Simulation summary

interstitial In atom in the vicinity of the a-HfO2/a-In3GaZn2O8 interface, 2.3 Å into the amorphous In3GaZn2O8 from interface 1, bonded to 5 O at charge +3, bonded to 1 In + 4 O at charge +1 by r2SCAN (remark: one site in one model; shallow levels aren't counted; includes a wider rearrangement of the stack) => stable charge q between the valence and conduction band edges of a-In3GaZn2O8 3 e
Al-on-In substitutional defect near the amorphous Al2O3/amorphous In3GaZn2O8 heterointerface, d = 3.1 Å from interface 1 into a-In3GaZn2O8, local coordination 4 × O by r2SCAN (remark: one site in one model; shallow levels aren't counted; includes a wider rearrangement of the stack) => stable charge q between the valence and conduction band edges of a-In3GaZn2O8 0.00 e